[PBE0@PBE] cubic PbSiO3 (Pm-3m, no. 221): calculated band gap = 3.16 eV